DFT results

## C40 NbSi2 (P6222), (0001) surface, 6.6 Å film
DFT (PBEsol) results
average DOS within approximately ±0.2 eV of the Fermi level: 0.887 states/eV per atom

## rhombohedral AgMg (R-3m, no. 166), (10-10)-oriented surface, 6.0 Å film
DFT-LDA results
remark: doubtful
average DOS within approximately ±0.2 eV of the Fermi level: 0.430 states/eV per atom

## platinum, (001) thin film, about 10 Å thick
DFT (PBE) results
average DOS within approximately ±0.2 eV of the Fermi level: 1.875 states/eV per atom

## Pt2GeSi (Pmn21), (100) surface, 5.4 Å film
DFT-LDA results
average DOS within approximately ±0.2 eV of the Fermi level: 0.426 states/eV per atom

## trigonal hafnium ditelluride (P-3m1, no. 164)
PBE+D3(BJ) results
average DOS within approximately ±0.2 eV of the Fermi level: 0.297 states/eV per atom
average electron speed at the Fermi level: 5.127 10⁵ m/s

## orthorhombic Mo5Ta (Cmmm, no. 65)
DFT (PBEsol) results
average DOS within approximately ±0.2 eV of the Fermi level: 0.532 states/eV per atom

## hexagonal WTaN2 (P-6m2, no. 187), (11-20)-oriented surface, 8.7 Å film
r2SCAN meta-GGA results
average DOS within approximately ±0.2 eV of the Fermi level: 0.314 states/eV per atom

## monoclinic ReMoS2Te2 (Cm, no. 8), freestanding sheet, 2 layers
optB86b-vdW results
average DOS within approximately ±0.2 eV of the Fermi level: 0.431 states/eV per atom

## orthorhombic Pt3Ge2 (Cmcm, no. 63), (100)-oriented surface, 7.1 Å film
DFT (PBE) results
average DOS within approximately ±0.2 eV of the Fermi level: 0.478 states/eV per atom

## Ba-122, (101) thin film, about 8 Å thick
DFT (PBE) results
remark: doubtful
average DOS within approximately ±0.2 eV of the Fermi level: 1.038 states/eV per atom

## tetragonal Ga3Ir (P42/mnm, no. 136), (100)-oriented surface, 13.0 Å film
r2SCAN meta-GGA results
average DOS within approximately ±0.2 eV of the Fermi level: 0.352 states/eV per atom

## SrGa2Al2 (C2/m), (010) surface, 6.6 Å film
DFT (PBEsol) results
remark: doubtful
average DOS within approximately ±0.2 eV of the Fermi level: 0.551 states/eV per atom

## 3R-niobium diselenide, freestanding sheet, 3 layers
PBE+D3(BJ) results
average DOS within approximately ±0.2 eV of the Fermi level: 0.872 states/eV per atom

## trigonal NbTa2C3 (P-3m1, no. 164), (10-10)-oriented surface, 5.4 Å film
r2SCAN meta-GGA results
average DOS within approximately ±0.2 eV of the Fermi level: 0.314 states/eV per atom

## Ta2CN (Imm2), (100) surface, 7.4 Å film
r2SCAN+SOC results
average DOS within approximately ±0.2 eV of the Fermi level: 0.511 states/eV per atom

## cubic MoNb (Pm-3m, no. 221), (110)-oriented surface, 11.4 Å film
RPBE results
average DOS within approximately ±0.2 eV of the Fermi level: 0.845 states/eV per atom

## orthorhombic tungsten phosphide, (001)-oriented surface, 12.5 Å film
DFT (PBEsol) results
average DOS within approximately ±0.2 eV of the Fermi level: 0.504 states/eV per atom

## trigonal vanadium diselenide (P-3m1, no. 164), freestanding sheet, 1 layer
PBE+D3(BJ) results
average DOS within approximately ±0.2 eV of the Fermi level: 0.516 states/eV per atom
spin polarisation near the Fermi level: -14.33 %
maximum site-projected spin moment: 0.600 μ_B

## L12 GaFe3 (Pm-3m, no. 221), (111)-oriented surface, 6.3 Å film
r2SCAN meta-GGA results
average DOS within approximately ±0.2 eV of the Fermi level: 0.719 states/eV per atom
spin polarisation near the Fermi level: -70.11 %
maximum site-projected spin moment: 2.859 μ_B

## rock-salt TaC (Fm-3m)
r2SCAN meta-GGA results
average DOS within approximately ±0.2 eV of the Fermi level: 0.305 states/eV per atom
average electron speed at the Fermi level: 9.961 10⁵ m/s

## rhombohedral IrPd (R-3m, no. 166)
DFT (PBE) results
average DOS within approximately ±0.2 eV of the Fermi level: 1.238 states/eV per atom
average electron speed at the Fermi level: 4.063 10⁵ m/s

## orthorhombic TiHf2N3 (Immm, no. 71), (010)-oriented surface, 8.9 Å film
r2SCAN+rVV10 results
average DOS within approximately ±0.2 eV of the Fermi level: 0.492 states/eV per atom

## ZrSnS2Se2 (Cm), sheet, 2 layers
r2SCAN+rVV10 results
average DOS within approximately ±0.2 eV of the Fermi level: 0.100 states/eV per atom

## tetragonal NiRu2IrGe2 (P-4m2, no. 115), (001)-oriented surface, 6.2 Å film
DFT (PBEsol) results
average DOS within approximately ±0.2 eV of the Fermi level: 1.427 states/eV per atom

## L10 FeNi, (110)-oriented surface, 5.3 Å film
vdW-DF2 results
average DOS within approximately ±0.2 eV of the Fermi level: 0.981 states/eV per atom
spin polarisation near the Fermi level: -69.87 %
maximum site-projected spin moment: 2.998 μ_B

## rhombohedral NbSSe (R3m, no. 160), freestanding sheet, 4 layers
DFT-LDA results
average DOS within approximately ±0.2 eV of the Fermi level: 0.901 states/eV per atom

## monoclinic ordered W0.25Mo0.75 (C2/m, no. 12), (100)-oriented surface, 4.4 Å film
rev-vdW-DF2 results
remark: doubtful
average DOS within approximately ±0.2 eV of the Fermi level: 0.940 states/eV per atom

## HfSn, (11-20) film, about 8 Å thick, with Rh for the outermost Hf
LDA (VWN) results
average DOS within approximately ±0.2 eV of the Fermi level: 0.594 states/eV per atom

## monoclinic ZnAuHf4 (C2/m, no. 12), (100)-oriented surface, 11.4 Å film
DFT (PBEsol) results
average DOS within approximately ±0.2 eV of the Fermi level: 1.433 states/eV per atom

## Zr2TiN3 (Immm), (001) surface, 18.9 Å film
DFT-LDA results
average DOS within approximately ±0.2 eV of the Fermi level: 0.467 states/eV per atom

## tetragonal Ga4Ti2Y (I4/mmm, no. 139)
r2SCAN meta-GGA results
average DOS within approximately ±0.2 eV of the Fermi level: 0.658 states/eV per atom

## trigonal FeZnTe2 (P-3m1, no. 164)
DFT (PBEsol) results
average DOS within approximately ±0.2 eV of the Fermi level: 0.337 states/eV per atom
average electron speed at the Fermi level: 4.457 10⁵ m/s